DFT results

DFT-r2SCAN run on AgPdSn (space group R-3m) finished: calculated Eg = 0.0 eV
r2SCANh run on tetragonal C2 Si1 Ti1 (space group P4̄m2), 6 GPa finished: calculated lowest direct bandgap = 1.494 eV
HSE06+D3(BJ) run on In2Si4O11 (space group P-1) finished: atomic volume = 15 Å^3/atom
DFT-HSE06 run on monoclinic As1 N6 P1 Zn4 (space group Cm), biaxial ε∥ = +2%, (010) plane finished: calculated lowest direct bandgap = 3.617 eV
MACE-MPA-0 (machine-learned potential) run on orthorhombic Mo1 Nb3 (space group Cmcm) finished: atomic volume = 17 Å^3/atom
DFT-HSE06 run on MoSi2-type Ti₂Pd finished: average DOS within approximately ±0.2 eV of the Fermi level = 0.467 states/eV per atom, average band velocity magnitude at EF = 5.651 10⁵ m/s
PBEsol+D3(BJ) run on monoclinic Be2 F5 Rb1 (space group C2) finished: calculated lowest direct bandgap = 7.412 eV
DFT-PBEsol run on Mg3BN3 (space group P4/mmm), +3% biaxial strain in the (001) plane, other dimensions held (remark: doubtful: the gap is so narrow that the bands may be crossed or inverted) finished: calculated lowest direct bandgap = 0.267 eV